kermesite (Sb2OS2) in P-1, (10-1) surface, ending in S over S and 2 Sb, from the bulk band edges; hybrid DFT (HSE06); VBM depth below vacuum 5.64 eV
L12 TiZn3(110) surface, top layer a half layer of Zn, then TiZn; DFT (r2SCAN); out-of-plane displacement of outer zinc atoms (positive away from the slab centre) -0.11 Å
trigonal Ba3SrTa2O9(01-11) surface in P-3m1, top layer a half layer of BaO, then Ba, from the bulk band edges; DFT (r2SCAN); E_vac − E_CBM -0.06 eV
rhombohedral Ti2SbTe2 in R-3m; r²SCAN+rVV10; single-layer strain on separation from the parent crystal -0.2 %; repeat distance per layer in the bulk 9.87 Å; shortest interlayer contact distance d_min 3.90 Å
Mg2ZnP2 in P3m1, Al on Zn's site; r²SCAN with HSE06 band edges; (1+/0) CTL above the VBM 1.64 eV; (1+/0) CTL below the CBM 0.01 eV
cubic Fe5Si3(211) surface in Im-3m, top layer Fe2Si2, then Fe3Si; DFT (r2SCAN); work function Φ 4.47 eV
4H-SiC in P63mc, S on C's site next to vanadium (V, which isn't a vacancy) on Si's site; DFT (r2SCAN); pairing energy for (S_{C}-V_{Si})^{3+} from S_{C}^{2+} + V_{Si}^{1+} (> 0 is attractive) 0.04 eV; pairing energy for (S_{C}-V_{Si})^{2+} from S_{C}^{2+} + V_{Si}^{0} (> 0 is attractive) 0.93 eV; pairing energy for (S_{C}-V_{Si})^{1+} from S_{C}^{2+} + V_{Si}^{1-} (> 0 is attractive) 1.98 eV; pairing energy for (S_{C}-V_{Si})^{0} from S_{C}^{1+} + V_{Si}^{1-} (> 0 is attractive) 1.62 eV
monoclinic RbSb2 in C2/m, Rb vacancy; r²SCAN+rVV10 with HSE06 band edges; (0/1-) CTL above the VBM 0.08 eV; (0/1-) CTL below the CBM 0.80 eV